DFT results

InGa₄P₄Sb (Imm2, No. 44) (biaxially strained by +1% in the (001) plane) was studied in HSE06, where its E(ε) − E(0) equals 1.638 meV/atom and its average in-plane stress (tensile positive) equals 1.158 GPa.
Sc₅HfN₆ (C2/m, No. 12) (-1.5% strain along [100], no Poisson relaxation) was studied in PET-OMAD-S (machine-learned potential), where its E(ε) − E(0) equals 3.368 meV/atom and its uniaxial stress σ (positive in tension) equals -6.573 GPa.
Within MACE-MPA-0 (machine-learned potential), Ti3Co5 (Cmmm) (-0.5% uniaxial strain along [001]) is found to have an E(ε) − E(0) of 0.170 meV/atom and a uniaxial stress σ (positive in tension) of -0.879 GPa.
Within PBEsol, Ba2Cu4Sn3Bi (P-4m2) (-1% biaxial strain in the (100) plane) is found to have an E(ε) − E(0) of 1.561 meV/atom and an average in-plane stress (tensile positive) of -1.046 GPa.
Within MACE-MPA-0 (machine-learned potential), BaAuAg (C2/m, No. 12) ([100] axis strained uniaxially by -1.5%) is found to have an E(ε) − E(0) of 0.869 meV/atom and a uniaxial stress σ (positive in tension) of -0.612 GPa.
La3Pt3Bi4 (I-43d) (-1% biaxial strain in the (001) plane) was studied in PET-OMAD-S (machine-learned potential), where its E(ε) − E(0) equals 1.608 meV/atom and its average in-plane stress (tensile positive) equals -1.027 GPa.
SrMg₆Al₂ (P4/mmm, No. 123) (+1.5% (001) biaxial strain, out-of-plane dimension fixed) was studied in PET-OMAD-S (machine-learned potential), where its E(ε) − E(0) equals 2.440 meV/atom and its average in-plane stress (tensile positive) equals 1.068 GPa.
Within HSE06, In₂Ga₂PSb₃ (P3m1, No. 156) (-2.4% (0001) biaxial strain, out-of-plane dimension fixed) is found to have an E(ε) − E(0) of 13.46 meV/atom and an average in-plane stress (tensile positive) of -3.246 GPa.
NbAg₂ (P6/mmm, No. 191) ([0001]–[11̄00] shear strain: +3.38%) was studied in PET-MAD-S 1.6 (machine-learned potential), where its E(ε) − E(0) equals 1.419 meV/atom and its shear stress component equals 0.757 GPa.
Within PBEsol, CuAgHgSnTe₄ (I4̄, No. 82) (biaxially strained by +0.75% in the (001) plane) is found to have an E(ε) − E(0) of 0.579 meV/atom and an average in-plane stress (tensile positive) of 0.541 GPa.
Within Stillinger-Weber (force field), CdSe (P42/mnm) (+4.5% biaxial strain in the (100) plane) is found to have an E(ε) − E(0) of 29.81 meV/atom and an average in-plane stress (tensile positive) of 3.484 GPa.
Within PET-OMat-S+D3(BJ) (machine-learned potential), HgCl₂ (corrosive sublimate) (Pnma, No. 62) (biaxially strained by +4.5% in the (100) plane) is found to have an E(ε) − E(0) of 6.814 meV/atom and an average in-plane stress (tensile positive) of 0.759 GPa.
Within PBEsol, double perovskite tricalcium tungstate (biaxially strained by +0.5% in the (100) plane) is found to have an E(ε) − E(0) of 0.391 meV/atom and an average in-plane stress (tensile positive) of 1.200 GPa.
CoNi3Si4 (Pmc21) (-4.5% biaxial strain in the (001) plane, other dimensions held) was studied in SevenNet-l3i5 (machine-learned potential), where its E(ε) − E(0) equals 66.71 meV/atom and its average in-plane stress (tensile positive) equals -22.87 GPa.
FeCoMn (Pnma, No. 62) ([010] axis strained uniaxially by -1%) was studied in MEAM (force field), where its E(ε) − E(0) equals 0.740 meV/atom and its uniaxial stress σ (positive in tension) equals -2.060 GPa.
Pd6AuCu (P4/mmm) (-1.2% uniaxial strain along [001]) was studied in MACE-MPA-0 (machine-learned potential), where its E(ε) − E(0) equals 0.497 meV/atom and its uniaxial stress σ (positive in tension) equals -0.838 GPa.